Calculated properties

[r2SCAN meta-GGA] NbRhCo4 in F-43m: electronic DOS in a window of about ±0.4 eV centered on the Fermi energy = 1.004 states/eV per atom, spin polarization near E_F = -59.64 %, largest local magnetic moment (spin contribution) = 1.902 Bohr magnetons
[GGA-PBEsol] Ta2Nb2Mn in I4/mmm: bulk modulus = 212 GPa
[HSE06 hybrid DFT] (110) BiAsSe surface in Pnma, 7.0 Å slab: calculated lowest direct bandgap = 0.737 eV
[r2SCAN meta-GGA] (110) VW3 surface in Fm-3m, 6.6 Å slab: surface energy γ = 3.54 J/m^2